With ωB97M-V without VV10//ωB97X-D3(BJ), we obtain for gaseous SiHMe3 (name: trimethylsilane) (remark: not checked against measurements) a mean static electronic polarizability of 9.94 Å³.
With ωB97M-V without VV10//ωB97X-D3(BJ), we obtain for gaseous Zr(SH) (name: (sulfanyl)zirconium) (remark: not checked against measurements; a ground state's spin is unsure) a mean static electronic polarizability of 20.1 Å³.
With ωB97M-V without VV10//ωB97X-D3(BJ), we obtain for gaseous TiHF3 (name: trifluorohydridotitanium) (remark: not checked against measurements) a mean static electronic polarizability of 5.30 Å³.
With ωB97M-V without VV10//ωB97X-D3(BJ), we obtain for gaseous ZnEt(OtBu) (name: (tert-butoxo)(ethyl)zinc) (remark: not checked against measurements) a mean static electronic polarizability of 15.7 Å³.
With ωB97M-V without VV10//ωB97X-D3(BJ), we obtain for gaseous SiCl(OSiH3) (name: chloro(siloxo)silicon) (remark: not checked against measurements) a mean static electronic polarizability of 10.6 Å³.
With ωB97M-V without VV10//ωB97X-D3(BJ), we obtain for gaseous SiOClBr (name: bromochlorooxosilicon) (remark: not checked against measurements) a mean static electronic polarizability of 9.05 Å³.
With ωB97M-V without VV10//ωB97X-D3(BJ), we obtain for gaseous SiHBr2 (name: dibromosilyl radical) (remark: not checked against measurements) a mean static electronic polarizability of 10.9 Å³.
With ωB97M-V without VV10//ωB97X-D3(BJ), we obtain for gaseous W(NtBu)2(NMe2) (name: bis(tert-butylimido)(dimethylamido)tungsten) (remark: not checked against measurements) a mean static electronic polarizability of 30.2 Å³.
Calculations on gaseous Mg(OH)(OEt) (name: ethoxo(hydroxo)magnesium) with ωB97M-V without VV10//ωB97X-D3(BJ) (remark: not checked against measurements) yield a mean static electronic polarizability of 8.16 Å³.
With ωB97M-V without VV10//ωB97X-D3(BJ), we obtain for gaseous RhO (name: rhodium monoxide) (remark: not checked against measurements) a mean static electronic polarizability of 5.60 Å³.
Calculations on gaseous GeH(OH)3 (name: trihydroxygermane) with ωB97M-V without VV10//ωB97X-D3(BJ) (remark: not checked against measurements) yield a mean static electronic polarizability of 6.31 Å³.
With ωB97M-V without VV10//ωB97X-D3(BJ), we obtain for gaseous BHMeCl (name: chloro(methyl)borane) (remark: not checked against measurements) a mean static electronic polarizability of 6.34 Å³.